LiGaGe (space group F-43m, no. 216), lattice fixed to that of LiAlGe | GGA-PBEsol | average distance from each atom to its closest neighbor: 2.579 angstrom | average of the 4 shortest interatomic distances from the Ga site: 2.579 angstrom
GaBP<sub>2</sub> (space group P-4m2, no. 115) | LAK | CBM effective mass: 0.27 mₑ
Na5LiS3 (space group Imm2) | PET-OMat-S (machine-learned potential) | volume per atom: 22.4 Å^3/atom
TiCoAg2 (space group P4mm) | GGA-PBEsol | minimum optical phonon frequency ω<sub>min</sub> at the Γ point (imaginary modes negative): 104.1 cm-1 | phonon contribution to the basal-plane electrical resistivity at 300 K: 37.51 μΩ-cm | phonon resistivity ρ<sub>ph</sub> parallel to c at T = 300 K: 42.95 μΩ-cm | e-ph coupling constant: 0.660 | electronic MFP λ<sub>e</sub> (T = 300 K): 4.474 nm
AlBN<sub>2</sub> (space group P-4m2, no. 115) | TPSS (remark: doubtful: the cell and its end members may not have kept one structure) | ΔE<sub>mix</sub> vs. F-43m BN and F-43m AlN: 334.8 meV atom⁻¹
IrPt<sub>3</sub> (space group Pm-3m, no. 221) | GGA-PBEsol | heat of formation: 0.08 eV atom⁻¹
layered LiCoO2 (space group R-3m) | GGA-PBEsol (remark: doubtful) | calculated electronic band gap: 0.97 eV
chalcopyrite GaAlAs2 (space group I-42d) | r²SCAN | single-crystal elastic constant C33: 117.9 GPa | single-crystal elastic constant C44: 58.61 GPa | Voigt-Reuss-Hill Poisson ratio ν<sub>VRH</sub>: 0.247 | Vickers hardness (empirical model): 6.917 GPa | longitudinal sound velocity v<sub>l</sub> (polycrystalline): 5.529 km/s | polycrystalline shear wave velocity: 3.203 km/s